DFT (PBEsol) run on SrIn6Zn4 intermetallic (No. 187) finished: B_0 = 49 GPa
GFN1-xTB (tight binding) run on B4P3Bi (Amm2) finished: B_0 = 139 GPa
PET-OMat-S (machine-learned potential) run on Co4Al3Si (P4/mmm) finished: B_0 = 183 GPa
r2SCAN meta-GGA run on RuAl2 intermetallic (No. 225) finished: B_0 = 137 GPa
PET-OMat-S (machine-learned potential) run on Nb10Si7 (niobium silicide) (No. 162) finished: B_0 = 182 GPa
PET-OMAD-S+D3(BJ) (machine-learned potential) run on Ti2N2BrI (No. 25) finished: B_0 = 61 GPa
MEAM (force field) run on VPt3 (Pmmn) finished: B_0 = 281 GPa
PET-MAD-S 1.6 (machine-learned potential) run on Cu2GeTe3 (Immm) finished: B_0 = 67 GPa
DFT (PBEsol) run on TiGaF6 (R-3) finished: B_0 = 28 GPa
HSE06 hybrid DFT run on Mo2W5 (R-3m) finished: B_0 = 322 GPa
SevenNet-0 (machine-learned potential) run on TaNiGe (tantalum nickel germanide) (No. 44) finished: B_0 = 171 GPa
MACE-MPA-0+D3(BJ) (machine-learned potential) run on K2CaCd2Te4 (potassium calcium cadmium telluride) (No. 12) finished: B_0 = 20 GPa